r²SCAN+D3(BJ) run on In2Ga3As5 (R3m), (11-20) surface, 6.2 Å film finished: conduction band minimum below the vacuum level = 4.6 eV
DFT-PBE run on cubic Au (Fm-3m), Ga on a lattice site, 12.5% Ga finished: unit-cell parameter a = 4.148 Å, mean dopant–neighbour distance over the 12 closest atoms = 2.933 Å, change in average atomic volume = -0.616 %
PBE+D2 run on orthorhombic TiNbSi4 (Amm2), (010) slab, 7.0 Å film finished: DOS within ~0.2 eV of EF = 0.485 states/eV per atom
r²SCAN0 run on TaNbO5 (Pmc21), neutral O interstitial, 28-atom cell finished: calculated largest energy gap near the Fermi level = 4.499 eV, calculated highest occupied to lowest unoccupied eigenvalue gap = 4.499 eV
DFT (LDA) run on β-Sn, (110) slab, 10.5 Å film finished: calculated energy band gap = 0.0 eV; vs lab value: bulk Sn (I41/amd): band gap = 0 eV (a metal, no gap)
PET-OMat-S (machine-learned potential) run on ScCuOTe (Pmm2), neutral Cu-on-Sc antisite, 32-atom cell, from the pure elements finished: formation enthalpy = 5.1 eV
DFT (r2SCAN) run on MoSeTe (R3m), sheet, 1 layer (remark: doubtful) finished: VBM depth below vacuum = 5.7 eV
DFT-PBEsol run on monoclinic ordered Ba0.5Sr0.5Rh2Ge2 (C2/m), (010) slab, 6.3 Å film (remark: doubtful) finished: DOS within ~0.2 eV of EF = 0.525 states/eV per atom
DFT (LDA) run on Sb4Se3Te3, Bi substituting for Se (site 3 of 3) in a sheet, 1 in 6 (remark: doubtful) finished: net magnetic moment of the simulation cell (spin only) = 0.000 μB, highest spin magnetic moment among all atomic sites = 0.000 μB
DFT (LDA) run on ordered PtS0.5Se1.5, sheet (remark: doubtful) finished: conduction band minimum below the vacuum level = 4.8 eV
PBE+D3(BJ) run on monoclinic WSeS (Cm) finished: calculated density = 8.748 g/cc, mean nearest-neighbour distance = 2.446 Å, unit-cell parameter a = 12.59 Å, lattice constant b = 3.222 Å, c-axis length = 5.562 Å, conventional-cell β = 97.09 deg
PBE+D3(BJ) run on rhombohedral BiSbTe3 (R3m), sheet, 2 layers (remark: doubtful) finished: conduction band minimum below the vacuum level = 4.3 eV